r²SCAN predicts that the C-N interstitial pair in Ru (ruthenium metal) (P63/mmc) (96-site supercell, C–N distance 2.57 Å, 3 shared host neighbors, C coordinated by 6 Ru and N by 6 Ru) has a change in total relaxation volume on association of the two defects of 0.1 Å^3, a maximum host-atom displacement of 0.19 Å, a Bader charge on C of -0.81 e, a nearest C–Ru separation of 1.97 Å, a Bader charge on N of -1.05 e and a nearest N–Ru separation of 1.92 Å.